Simulation summary

formula	space group	method	result
Li2Mg2IrAuIn2	P-4m2, no. 115	r²SCAN	average volume of lithium atoms by Bader partitioning 3.6 Å3; average volume of magnesium atoms by Bader partitioning 6.5 Å3; average volume of iridium atoms by Bader partitioning 35.0 Å3; average volume of gold atoms by Bader partitioning 34.4 Å3; average volume of indium atoms by Bader partitioning 23.8 Å3
RbY(SO4)2	P2/c, no. 13	r²SCAN	average volume of rubidium atoms by Bader partitioning 26.4 Å3; average volume of yttrium atoms by Bader partitioning 12.0 Å3; average volume of sulfur atoms by Bader partitioning 3.5 Å3; average volume of oxygen atoms by Bader partitioning 16.0 Å3
Zr13Pt2	P-1, no. 2	r²SCAN	average volume of zirconium atoms by Bader partitioning 21.0 Å3; average volume of platinum atoms by Bader partitioning 29.0 Å3
alumina	P2_1/m, no. 11	r²SCAN	average volume of aluminum atoms by Bader partitioning 3.4 Å3; average volume of oxygen atoms by Bader partitioning 14.7 Å3